Computed values

## V3CrMn (C2/c, no. 15), Cu at the Mn position, 1 in 6
PET-OMat-S (machine-learned potential) results
energy of substitution: 1.4 eV

## InGa4Al3N8 (Cm, no. 8), Mg at the Al position (site 3 of 3), 1 in 9
r2SCAN results
energy of substitution: 3.2 eV

## Cu2CoSiO5 (C2/m, no. 12), Fe at the Co position, 1 in 4
PBEsol results
remark: doubtful
energy of substitution: -0.9 eV

## Heusler MnCo2Ge, Ga at the Ge position, 1 in 8
r2SCAN results
energy of substitution: 0.1 eV

## In4Al3PAs6 (R3m, no. 160), Sn at the In position (site 1 of 4), 1 in 12
r2SCAN+rVV10 results
remark: doubtful
energy of substitution: 1.3 eV

## CuNiIrS4 (Imma), Nb substituting for Ir, 1 in 4
PBEsol results
energy of substitution: -1.8 eV

## HfZrS3Te (P-3m1, no. 164), Cl at the S position (site 3 of 3), 1 in 18
rVV10 results
energy of substitution: -0.1 eV

## LuIr3B2 (P6/mmm, no. 191), Sc at the Lu position, 1 in 6
AM05 results
remark: doubtful: it includes the strain energy of another functional's geometry
energy of substitution: 0.3 eV

## Ba3SrNb2O9 (P-3m1, no. 164), Zr at the Nb position, 1 in 4
r2SCAN+D3(BJ)-ATM results
energy of substitution: 1.2 eV

## ScInMnSe3 (Cmcm), Tl substituting for In, 1 in 6
HSE06 results
remark: not the ground state; doubtful: it includes the strain energy of another functional's geometry
energy of substitution: -0.5 eV

## Ca5Ga2N4 (P21/c, no. 14), Sc at the Ca position (site 3 of 3), 1 in 20
r2SCAN+rVV10 results
energy of substitution: -1.9 eV

## stannite Ag2ZnSnTe4, Cd at the Zn position, 1 in 4
LDA results
remark: doubtful: it includes the strain energy of another functional's geometry
energy of substitution: 0.1 eV

## antifluorite Mg2Ge (Fm-3m, no. 225), Bi at the Mg position, 1 in 32
PBEsol results
remark: doubtful
energy of substitution: 1.6 eV

## CaLaSe2 (I41/amd), Br substituting for Se, 1 in 16
r2SCAN+SOC results
remark: doubtful: it includes the strain energy of another functional's geometry
energy of substitution: 1.3 eV

## MgZr2In5 (Pbam, no. 55), Pb at the In position (site 2 of 3), 1 in 20
r2SCAN results
energy of substitution: 0.8 eV

## TaNb5Mo6 (C2/m, no. 12), Hf at the Nb position (site 3 of 3), 1 in 10
vdW-DF-C09 results
remark: doubtful: it includes the strain energy of another functional's geometry
energy of substitution: 0.3 eV

## rhombohedral Al4C3, Cr at the Al position (4-fold site), 1 in 36
AM05 results
remark: doubtful: it includes the strain energy of another functional's geometry
energy of substitution: 2.4 eV

## TiHf4NbC6 (P3m1, no. 156), P at the C position (site 1 of 6), 1 in 24
r2SCAN-L results
remark: doubtful: it includes the strain energy of another functional's geometry
energy of substitution: 1.0 eV

## NbMo3S4Se4 (Pmm2, no. 25), Cl at the S position (next to 3 Mo), 1 in 16
r2SCAN+D3(BJ) results
energy of substitution: 0.2 eV

## SnGe5 (P21, no. 4), Sb at the Ge position (site 5 of 5), 1 in 20
vdW-DF3-opt1 results
remark: doubtful: it includes the strain energy of another functional's geometry
energy of substitution: 0.2 eV

## BaPt4Ge12 (Im-3), Zn substituting for Pt, 1 in 8
PET-MAD-S 1.6 (machine-learned potential) results
energy of substitution: 1.8 eV

## TiTaV2Ge2 (P4mm), Zr substituting for Ta, 1 in 4
MS-B86bl results
remark: doubtful: it includes the strain energy of another functional's geometry
energy of substitution: -0.8 eV

## Pd7ZnAs2Te2 (I4/mmm, no. 139), Pb at the As position, 1 in 4
MACE-MPA-0 (machine-learned potential) results
energy of substitution: 0.7 eV

## Zn8SSe7 (P3m1, no. 156), Cl at the Se position (site 3 of 7), 1 in 21
HSE06 results
energy of substitution: 1.7 eV

## CuSO3 (C2/m, no. 12), F at the O position (2-fold site), 1 in 18
rVV10 results
energy of substitution: -0.5 eV

## CaMg2La (Fm-3m, no. 225), Ti at the Ca position, 1 in 8
r2SCAN results
energy of substitution: 1.1 eV

## Cd3HgZnS5 (P1, no. 1), Cu at the Cd position (site 1 of 3), 1 in 9
TM results
remark: doubtful: it includes the strain energy of another functional's geometry
energy of substitution: 1.5 eV

## Nb6IrSn (Pm-3, no. 200), Sb at the Sn position, 1 in 4
r2SCAN results
energy of substitution: -0.1 eV

## PbSn2S3 (P-3m1, no. 164), Sb at the Pb position, 1 in 4
r2SCAN results
remark: doubtful: it includes the strain energy of another functional's geometry
energy of substitution: 1.7 eV

## Ba2CoZnN (P4/mmm, no. 123), Ga at the Co position, 1 in 6
PET-OMat-S (machine-learned potential) results
energy of substitution: 0.2 eV

## MgMo3S4 (P-1, no. 2), Ca at the Mg position, 1 in 4
r2SCAN+D3(BJ) results
energy of substitution: -1.3 eV

## K2CuVS4 (Fddd, no. 70), As at the S position, 1 in 16
LDA results
remark: doubtful: it includes the strain energy of another functional's geometry
energy of substitution: 2.5 eV